4H-silicon carbide, nearest-neighbor Cl(C)–Be(Si) pair, 4H polytype, charge 0, spin 1/2, on the hexagonal site of C and the quasi-cubic site of Si, about C1 symmetry, nucleus: Si with 4 C at 1.88 to 1.89 Å and 1 Si at 2.63 Å, 2.63 Å from the atom with the most spin | r2SCAN on HSE06 geometries (remark: rough, as it's sensitive to the k-mesh; the isotropic part lacks core polarization) | ²⁹Si isotropic hyperfine coupling constant: -35.1 MHz | ²⁹Si anisotropic hyperfine parameter b (with A∥ = a + 2b): -1.36 MHz
diamond cubic silicon, nearest-neighbor Se(Si)–Au(Si) pair, charge 0, spin 1/2, about Cs symmetry, nucleus: Si with 4 Si at 2.36 to 2.37 Å, 3.79 Å from the atom with the most spin, mean of 2 alike | DFT-HSE06 (remark: sensitive to the k-mesh; the isotropic part lacks core polarization) | ²⁹Si isotropic hyperfine coupling constant: -24.9 MHz | ²⁹Si anisotropic hyperfine parameter b (with A∥ = a + 2b): -3.93 MHz